First-principles data

| crystal | system | method | remark | result |
|---|---|---|---|---|
| amorphous In2O3 | O atom (bonded to 4 In; to 3 In without the defect; 2.53 Å from the defect) at interstitial H (charge -1; as H on metal; nearest metals In at 1.7 Å, In at 3.1 Å, In at 3.1 Å, In at 3.2 Å and In at 3.5 Å) | LAK on r²SCAN geometries | such values missed their lab check; a learned potential made the glass; usually not the lowest form at this charge; includes a lasting rearrangement of the glass | quadrupole coupling C_Q of ¹⁷O 1.58 MHz |
| amorphous InGaZnO_x (In/Ga/Zn molar ratio 2/1/3) | O atom (bonded to 3 In and 1 Ga; 2.75 Å from the defect) at interstitial H (charge +1; as a hydroxyl; nearest metals In at 2.5 Å, In at 2.6 Å, Ga at 2.6 Å, Zn at 2.7 Å and In at 2.7 Å) | HSE06 on r²SCAN geometries | such values missed their lab check; a learned potential made the glass | quadrupole coupling C_Q of ¹⁷O 2.06 MHz |
| amorphous InGaZnO_x (In/Ga/Zn molar ratio 1/4/1) | O atom (bonded to 1 In and 2 Ga at 1.85 to 2.11 Å) (the lower in coupling of 2 such), undefected host, quenched structure no. 7 | HSE06 on r²SCAN geometries | such values missed their lab check; a learned potential made the glass | quadrupole coupling C_Q of ¹⁷O 5.42 MHz |
| amorphous InGaZnO_x (In/Ga/Zn molar ratio 10/1/1) | O atom (neighbours Ga at 1.85 Å (which has 4 O), Zn at 2.07 Å (5 O), In at 2.12 Å (4 O); 3.01 Å from the defect) at an O vacancy (charge 0; the missing O was bonded to 3 In and 1 Ga; nearest metals Ga at 1.7 Å, In at 1.9 Å, In at 2.4 Å, In at 2.9 Å and In at 3.5 Å) | r²SCAN | such values missed their lab check; a learned potential made the glass | quadrupole coupling C_Q of ¹⁷O -3.97 MHz; field-gradient asymmetry η 0.87 |
| amorphous InGaZnO4 of low density (5.24 g/cm³) | O atom (bonded to 1 In, 2 Ga and 1 Zn; to 1 In and 2 Ga without the defect; 2.95 Å from the defect) at an O vacancy with one H 4.2 Å away (charge -1; as H on metal; the missing O was bonded to 2 In and 1 Zn; the metals nearest to the vacant site are In at 1.6 Å, In at 1.8 Å, Zn at 2.2 Å, Zn at 2.6 Å and In at 3.4 Å) | HSE06 on r²SCAN geometries | such values missed their lab check; a learned potential made the glass; metals trap two of the electrons, and in HSE06 such forms are almost never as stable as charge +1 | quadrupole coupling C_Q of ¹⁷O -3.49 MHz |
| amorphous In-Zn oxide (In:Zn = 5:1) | O atom (bonded to 4 In at 2.10 to 2.18 Å), defect-free, quenched sample 5 | HSE06 on r²SCAN geometries | such values missed their lab check; a learned potential made the glass | quadrupole coupling C_Q of ¹⁷O -2.25 MHz |
| amorphous In-Ga mixed oxide with a molar In-to-Ga ratio of 1:1 | O atom (of a hydroxyl; neighbours Ga at 1.95 Å (which has 5 O), In at 2.16 Å (5 O); H at 0.975 Å; 0.98 Å from the defect) at interstitial H (charge +1; as a hydroxyl; nearest metals Ga at 2.4 Å, Ga at 2.4 Å, In at 2.8 Å, In at 2.9 Å and Ga at 3.0 Å) | LAK on r²SCAN geometries | such values missed their lab check; a learned potential made the glass; includes a lasting rearrangement of the glass | quadrupole coupling C_Q of ¹⁷O -5.13 MHz; field-gradient asymmetry η 0.80 |
| amorphous InGaZnO_x (In/Ga/Zn molar ratio 1/2/1) | O atom (bonded to 2 In and 2 Zn; 3.99 Å from the defect) at an O vacancy with one H 2.3 Å away (charge -1; as H on metal; the missing O was bonded to 1 In, 2 Ga and 1 Zn; the metals nearest to the vacant site are Ga at 1.6 Å, In at 1.7 Å, Ga at 2.5 Å, Zn at 2.6 Å and In at 3.7 Å) | LAK on r²SCAN geometries | such values missed their lab check; a learned potential made the glass; metals trap two of the electrons, and in HSE06 such forms are almost never as stable as charge +1 | quadrupole coupling C_Q of ¹⁷O -1.52 MHz |
| amorphous In-Zn mixed oxide with a molar In-to-Zn ratio of 2:1 | O atom (bonded to 4 In; 2.96 Å from the defect) at interstitial H (charge +1; as a hydroxyl; nearest metals In at 2.6 Å, In at 2.7 Å, In at 2.7 Å, Zn at 2.8 Å and In at 2.9 Å) | HSE06 on r²SCAN geometries | such values missed their lab check; a learned potential made the glass; includes a lasting rearrangement of the glass | quadrupole coupling C_Q of ¹⁷O 2.89 MHz |
| amorphous In-Ga mixed oxide with a molar In-to-Ga ratio of 1:5 | O atom (bonded to 4 Ga; 3.15 Å from the defect) at an O vacancy (charge +2; the missing O was bonded to 3 Ga; nearest metals Ga at 1.8 Å, Ga at 2.0 Å, Ga at 2.3 Å, Ga at 2.5 Å and Ga at 3.2 Å) | r²SCAN | such values missed their lab check; a learned potential made the glass; includes a lasting rearrangement of the glass | quadrupole coupling C_Q of ¹⁷O -3.29 MHz; field-gradient asymmetry η 0.26 |
| amorphous Ga-Zn mixed oxide with a molar Ga-to-Zn ratio of 1:2 | O atom (neighbours Ga at 1.88 Å (which has 4 O), Zn at 1.90 Å (3 O), Zn at 1.94 Å (4 O), Zn at 2.31 Å (5 O); 2.48 Å from the defect) at an O vacancy holding one H (charge +1; as H on metal; the missing O was bonded to 1 Ga and 2 Zn; nearest metals Ga at 1.7 Å, Zn at 2.0 Å, Zn at 2.1 Å, Ga at 3.0 Å and Zn at 3.4 Å) | LAK on r²SCAN geometries | such values missed their lab check; a learned potential made the glass | quadrupole coupling C_Q of ¹⁷O 3.08 MHz; field-gradient asymmetry η 0.29 |
| amorphous InGaZnO_x (In/Ga/Zn molar ratio 3/2/1) | O atom (bonded to 4 In at 2.09 to 2.30 Å), undefected host, quenched structure no. 8 | HSE06 on r²SCAN geometries | such values missed their lab check; a learned potential made the glass | quadrupole coupling C_Q of ¹⁷O 2.94 MHz |
| amorphous Ga-Zn oxide (Ga:Zn = 5:1) | O atom (bonded to 2 Ga and 1 Zn at 1.83 to 1.96 Å), defect-free, quenched sample 5 | r²SCAN | such values missed their lab check; a learned potential made the glass | quadrupole coupling C_Q of ¹⁷O 5.73 MHz; field-gradient asymmetry η 0.13 |
| amorphous In-Zn mixed oxide with a molar In-to-Zn ratio of 1:1 | O atom (bonded to 2 In and 2 Zn; 3.07 Å from the defect) at interstitial H (charge -1; as a hydroxyl; nearest metals Zn at 2.5 Å, Zn at 2.7 Å, In at 2.8 Å, In at 2.8 Å and In at 3.0 Å) | r²SCAN | such values missed their lab check; a learned potential made the glass; it may ionize in a larger cell; metals trap two of the electrons, and in HSE06 such forms are almost never as stable as charge +1 | quadrupole coupling C_Q of ¹⁷O -2.10 MHz; field-gradient asymmetry η 0.73 |
| amorphous Ga-Zn mixed oxide with a molar Ga-to-Zn ratio of 1:1 | O atom (bonded to 2 Ga and 1 Zn; 3.42 Å from the defect) at interstitial H (charge -1; as H on metal; nearest metals Ga at 1.5 Å, Zn at 2.8 Å, Zn at 2.9 Å, Ga at 3.1 Å and Ga at 3.2 Å) | LAK on r²SCAN geometries | such values missed their lab check; a learned potential made the glass; usually not the lowest form at this charge | quadrupole coupling C_Q of ¹⁷O 5.79 MHz |
| amorphous In-Zn oxide (In:Zn = 1:2) | O atom (bonded to 1 In and 3 Zn; 2.90 Å from the defect) at interstitial H (charge -1; as H on metal; nearest metals Zn at 1.8 Å, In at 2.0 Å, In at 2.1 Å, Zn at 2.9 Å and Zn at 2.9 Å) | HSE06 on r²SCAN geometries | such values missed their lab check; a learned potential made the glass; usually not the lowest form at this charge; includes a lasting rearrangement of the glass; the sign means little, as η is near 1 | quadrupole coupling C_Q of ¹⁷O 2.03 MHz |
| amorphous Ga2O3 | O atom (bonded to 4 Ga; 3.84 Å from the defect) at an O vacancy (charge +2; the missing O was bonded to 3 Ga; nearest metals Ga at 1.6 Å, Ga at 2.1 Å, Ga at 2.2 Å, Ga at 3.1 Å and Ga at 3.3 Å) | HSE06 on r²SCAN geometries | such values missed their lab check; a learned potential made the glass; includes a lasting rearrangement of the glass; the sign means little, as η is near 1 | quadrupole coupling C_Q of ¹⁷O -3.24 MHz |
| amorphous In-Ga-Zn oxide (In:Ga:Zn = 2:3:1) | O atom (bonded to 2 In and 2 Zn; 2.59 Å from the defect) at an O vacancy with one H 2.9 Å away (charge -1; as H on metal; the missing O was bonded to 1 In and 2 Ga; the metals nearest to the vacant site are Ga at 1.4 Å, Ga at 1.6 Å, In at 2.2 Å, Ga at 2.8 Å and Ga at 3.5 Å) | LAK on r²SCAN geometries | such values missed their lab check; a learned potential made the glass; metals trap two of the electrons, and in HSE06 such forms are almost never as stable as charge +1 | quadrupole coupling C_Q of ¹⁷O 1.19 MHz |
| amorphous Ga-Zn oxide (Ga:Zn = 2:1) | O atom (bonded to 1 Ga and 2 Zn; 3.48 Å from the defect) (the higher in coupling of 2 such) at interstitial H (charge -1; as a hydroxyl; nearest metals Zn at 2.3 Å, Ga at 2.4 Å, Ga at 2.5 Å, Ga at 2.7 Å and Ga at 2.8 Å) | LAK on r²SCAN geometries | such values missed their lab check; a learned potential made the glass; metals trap two of the electrons; includes a lasting rearrangement of the glass | quadrupole coupling C_Q of ¹⁷O 5.22 MHz |
| amorphous In-Ga oxide (In:Ga = 2:1) | O atom (bonded to 3 In and 1 Ga at 2.00 to 2.20 Å), defect-free, quenched sample 6 | r²SCAN | such values missed their lab check; a learned potential made the glass | quadrupole coupling C_Q of ¹⁷O -1.76 MHz; field-gradient asymmetry η 0.82 |
| amorphous InGaZnO_x (In/Ga/Zn molar ratio 1/1/2) | O atom (bonded to 1 In, 1 Ga and 1 Zn; 3.50 Å from the defect) at an O vacancy holding two H (charge +2; as one H on metal and a hydroxyl; the missing O was bonded to 2 In and 2 Zn; nearest metals Zn at 1.9 Å, In at 2.2 Å, In at 2.5 Å, Zn at 2.6 Å and Ga at 3.3 Å) | LAK on r²SCAN geometries | such values missed their lab check; a learned potential made the glass | quadrupole coupling C_Q of ¹⁷O 4.88 MHz |
| amorphous Ga-Zn mixed oxide with a molar Ga-to-Zn ratio of 1:5 | O atom (bonded to 1 Ga and 3 Zn; 2.73 Å from the defect) at an O vacancy (charge +2; the missing O was bonded to 1 Ga and 2 Zn; nearest metals Ga at 2.4 Å, Zn at 2.7 Å, Zn at 2.7 Å, Zn at 2.7 Å and Zn at 2.8 Å) | HSE06 on r²SCAN geometries | such values missed their lab check; a learned potential made the glass | quadrupole coupling C_Q of ¹⁷O -3.09 MHz |
| amorphous InGaZnO_x (In/Ga/Zn molar ratio 4/1/1) | O atom (bonded to 4 In; 3.07 Å from the defect) at an O vacancy with one H 4.2 Å away (charge -1; as H on metal; the missing O was bonded to 1 In and 2 Ga; the metals nearest to the vacant site are Zn at 1.7 Å, In at 1.8 Å, In at 2.3 Å, In at 2.4 Å and Ga at 3.5 Å) | r²SCAN | such values missed their lab check; a learned potential made the glass; metals trap two of the electrons, and in HSE06 such forms are almost never as stable as charge +1 | quadrupole coupling C_Q of ¹⁷O -1.94 MHz; field-gradient asymmetry η 0.24 |
| amorphous In-Ga mixed oxide with a molar In-to-Ga ratio of 1:2 | O atom (bonded to 1 In and 2 Ga; 2.99 Å from the defect) at an O vacancy holding one H (charge -1; as H on metal; the missing O was bonded to 1 In and 2 Ga; nearest metals Ga at 1.7 Å, Ga at 1.9 Å, In at 2.2 Å, In at 3.2 Å and Ga at 3.5 Å) | HSE06 on r²SCAN geometries | such values missed their lab check; a learned potential made the glass; the structure isn't a minimum in HSE06; metals trap two of the electrons, and in HSE06 such forms are almost never as stable as charge +1 | quadrupole coupling C_Q of ¹⁷O -4.82 MHz |